First-principles data

We ran r²SCAN on O$_2$Ti$_5$Zr [Imm2] (remark: doubtful: the cell and its end members may not have kept one structure) and found that its excess enthalpy over a mechanical mixture of R-3c Zr$_3$O and R-3c Ti$_3$O is -3.344 meV atom⁻¹.